Simulation summary

Crystal & Symmetry & Case & Theory & Remark & Highest zone-center phonon [cm-1] \\
\hline
TiSnO4 & Pnc2 & - & PBE & without LO-TO splitting & 752 \\
Au6SnSb & Pmm2 & - & PET-MAD-S 1.6 (machine-learned potential) & without LO-TO splitting & 126 \\
B1 barium telluride & - & - & PET-MAD-S 1.6+D3(BJ) (machine-learned potential) & without LO-TO splitting & 101 \\
PtCuAl & Imma & - & EAM (force field) & doubtful: it relaxed to a cell whose proportions differ from the given one's by over 8%; without LO-TO splitting & 319 \\
B20 ruthenium monosilicide & - & - & PBE & without LO-TO splitting & 435 \\
Sb2SeTe2 & - & nanosheet & LDA & without LO-TO splitting & 192 \\
YTOS & I4/mmm & at 4 GPa & PBEsol & without LO-TO splitting & 901 \\
Mg2CdZn2O5 & R3m & - & MACE-MPA-0 (machine-learned potential) & without LO-TO splitting & 572 \\
C & - & sheet & PBEsol & without LO-TO splitting & 1588 \\
Pt8Ge3Si5 & Pm & - & PET-MAD-S 1.6 (machine-learned potential) & without LO-TO splitting & 376 \\
BaPbO2S & P4/mmm & - & MACE-MPA-0 (machine-learned potential) & without LO-TO splitting & 358 \\
PtCoAl4 & I422 & - & EAM (force field) & doubtful: it relaxed to a cell whose proportions differ from the given one's by over 8%; without LO-TO splitting & 286 \\